Calculated properties

Cu (copper) in Fm-3m, substitutional S-S pair on Cu sites, 108-site supercell
functional: r2SCAN meta-GGA
remark: not checked against measurements; the two sharing one site, which wasn't tried, may be lower; the interaction reaches far, so further shells and periodic images may matter; only an order of magnitude, with no vibrational entropy
common logarithm of the equilibrium pair formation constant at 100 °C (pairs over the product of unbound solutes, each normalised per host atom, at infinite dilution): 5.9
common logarithm of the equilibrium pair formation constant at 400 °C (pairs over the product of unbound solutes, each normalised per host atom, at infinite dilution): 3.6